First-principles data

At the DFT-PBE level, Mg₂HgZnTe₄ in R3m shows an electron band mass of 0.07 mₑ.
At the DFT-PBE level, InAlO3 in Cm shows an electron band mass of 0.26 mₑ.
According to rVV10, Sn₄SeS₇ in P3m1 has an electron band mass of 0.38 mₑ.
According to DFT-PBE, a 2D slab of BiSbS₃ has an electron band mass of 0.16 mₑ.
At the DFT-PBE level, SnSiO₄ in P2 shows an electron band mass of 0.53 mₑ.
At the DFT-r2SCAN level, Sn₂PtSSe₅ in Cm (remark: doubtful) shows an electron band mass of 0.49 mₑ.
According to PBE+D3(BJ), cubic perovskite KMgF₃ has an electron band mass of 0.52 mₑ.
According to DFT-PBE, a sheet of W2Mo2Se3STe4 has an electron band mass of 0.66 mₑ.
According to DFT-r2SCAN, HfGeSi₄N₈ in I-4 has an electron band mass of 0.49 mₑ.
At the PBEsol+D3(BJ) level, a 2D slab of In₄TeSe₂S in Pm (1 layer) shows an electron band mass of 0.20 mₑ.
At the DFT-r2SCAN level, Al₆AsP₂Sb₃ in P31m shows an electron band mass of 0.17 mₑ.
At the DFT-PBEsol level, Ga3AsP2O12 in C2 shows an electron band mass of 0.59 mₑ.
According to PBE+D3(BJ), a 2D slab of WS₂ in P6₃/mmc (3 layers) has an electron band mass of 0.56 mₑ.
According to DFT-PBEsol, Cd₂AlGa₃Se₈ in C2 has an electron band mass of 0.14 mₑ.
According to DFT-r2SCAN, Cs₂PbSnI₄Br₂ in Pmmm has an electron band mass of 0.14 mₑ.
According to DFT-PBEsol, RbAuI3 in C2/m has an electron band mass of 0.17 mₑ.